When substitutional Ag on Co sites at the Σ11 (113)[1-10] STGB in fluorite CoSi2 (1.07 solute atoms per nm²) is calculated with DFT (PBEsol) (remark: not checked against measurements), the segregation energy from the same sort of site in bulk CoSi2 (negative if bound) (most stable site) is -0.76 eV.